First-principles data

Q: What does r2SCAN+rVV10 and PBEsol give for GdKTe4 [P4/nbm, no. 125]?
A: The static dielectric constant is 15.

Task: estimate the r2SCAN+U result for HfMnO3 [R-3, no. 148].
Answer: rms displacement at 298 K (Mn, c) 0.083 Å, rms displacement at 298 K (Mn, perpendicular to c) 0.080 Å, rms displacement at 298 K (Hf, c) 0.069 Å, rms displacement at 298 K (Hf, perpendicular to c) 0.062 Å, rms displacement at 298 K (O, c) 0.083 Å and rms displacement at 298 K (O, perpendicular to c) 0.077 Å